According to rev-vdW-DF2, Mo4AuGeC2 (P-6m2) has an average DOS within approximately ±0.2 eV of the Fermi level of 0.602 states/eV per atom. According to GGA-PBEsol, orthorhombic AISe (No. 38) has a formation enthalpy of -0.3 eV per atom. As measured, AgInSe2 (I-42d) has a formation enthalpy of -241.8 kJ/mol. At the r²SCAN level, orthorhombic Hf2WNi4Ge4 (No. 71) shows a cell volume per atom of 14 Å3/atom. At the GGA-PBEsol level, hexagonal Mn6BGe2 (No. 189) (+1.5% axial strain in the [11-20] direction) shows a total magnetic moment per atom of 0.8 Bohr magnetons per atom. According to HSE, rhombohedral KBiSTe (No. 160) has an average electron effective mass of 0.19 m0. According to PBEsol+DMFT, orthorhombic Y5ScIr3Pd3 (No. 44) has a largest local d moment surviving at long times in the paramagnet of 0.015 μB, a largest instantaneous d-shell moment m_inst of 0.733 μB and a quasiparticle mass enhancement factor m*/mb of 1.004. At the BEEF-vdW level, tetragonal Mg2AgAlTe4 (No. 121) shows a K0 of 36 GPa. According to MS-B86bl, monoclinic In2Ga2Se3Te3 (No. 10) (remark: doubtful: it includes the strain energy of another functional's geometry) has a formation enthalpy of -0.3 eV per atom. According to PBEsol+DMFT, PdAuSb2 (P-3m1) (at 2 GPa) has a theoretical VBM–CBM gap of 0.0 eV. According to r²SCAN, orthorhombic boron nitride (No. 42) (+3% [100]/[010] shear strain) has a theoretical VBM–CBM gap of 3.9 eV. In the lab, unstrained BN (hexagonal, P63/mmc) shows a band gap of 6.4 eV (approximate). According to GGA-PBEsol, orthorhombic TaMo5W3 (No. 44) has a theoretical VBM–CBM gap of 0.0 eV. At the DD-r²SCANH level, cubic ScCa2TaO6 (No. 225) (at the lattice parameters of ScPb2TaO6) shows a theoretical VBM–CBM gap of 5.4 eV. At the optB88-vdW level, WMo3VC5 (Amm2) shows an average DOS within approximately ±0.2 eV of the Fermi level of 0.398 states/eV per atom. According to r²SCAN, triclinic Hg3STe2 (No. 1) has a cell volume per atom of 31 Å3/atom. At the LAK level, HfZr2Ag (P4/mmm) (-2% biaxial strain in the (110) plane) shows an average DOS within approximately ±0.2 eV of the Fermi level of 0.757 states/eV per atom and a mean Fermi velocity ⟨vF⟩ of 2.913 10⁵ m/s. According to r²SCANh, monoclinic Sr2Ag2SeTeF2 (No. 8) (remark: doubtful: it includes the strain energy of another functional's geometry) has a total-energy difference E − E(ordered P4mm) of 3.050 meV per atom.